First-principles data

| crystal | symmetry | method | remark | ΔHf [eV atom⁻¹] |
|---|---|---|---|---|
| Co₈Al₃C | P422 | r2SCAN | - | 0.20 |
| CdSnO3 | Pnma | r2SCAN | - | -1.64 |
| Zr4PbGe | Imma | HSE06 | - | -0.49 |
| Pb₃HgSe₄ | P4/mmm | MS-B86bl | - | -0.33 |
| Ga₃B₂Sb₅ | Imm2 | r²SCAN+rVV10 | doubtful: it includes the strain energy of another functional's geometry | 0.10 |
| Co₃GeAl₂ | P4/mmm | PET-OMat-S (machine-learned potential) | - | -0.42 |
| Mo₃Ru₂Cu₃ | Amm2 | r2SCAN | doubtful: it includes the strain energy of another functional's geometry | 0.28 |
| PdIn2 | I4/mcm | BEEF-vdW | - | -0.36 |
| CdHgC4N4S4 | I-4 | OFR2 | - | 0.14 |
| Li₂SiS₃ | Cc | SevenNet-l3i5 (machine-learned potential) | - | -1.05 |
| Rb₂HSeI | P2₁/m | LDA | doubtful: it includes the strain energy of another functional's geometry | -1.13 |
| PtVTe₃S | P3m1 | HSE06+D3(BJ) | - | -0.64 |
| HfNbCAl | P6₃mc | MACE-MPA-0 (machine-learned potential) | - | -0.63 |
| HfTiPtS₆ | P3m1 | r²SCAN+rVV10 | - | -1.32 |
| BiSb3S6 | Cm | LDA | - | -0.48 |
| MoTeS₄ | P2/m | HSE06 | doubtful: it includes the strain energy of another functional's geometry | -0.23 |
| Ti₂ZnAl₃ | P6₃/mmc | r²SCAN+D3(BJ)-ATM+SOC | - | -0.40 |
| Hf2MoPd | P4/mmm | SCAN | - | -0.53 |
| Ti₆SnSb₂ | P6̄2m | BLYP | doubtful: it includes the strain energy of another functional's geometry | -0.22 |
| SrSnN₂ | I4̄2d | PBEsol | - | -0.47 |
| Ga7PSb6 | I-4m2 | r²SCAN+SOC | - | -0.24 |
| Cd₅PbSe₄Te₂ | P3m1 | PET-OMat-S (machine-learned potential) | - | -0.51 |
| ScAgSn₂ | P4/mmm | rMS-RPBEl | - | -0.42 |
| Ba₃SrH₄N₄ | Imm2 | r2SCAN | - | -0.75 |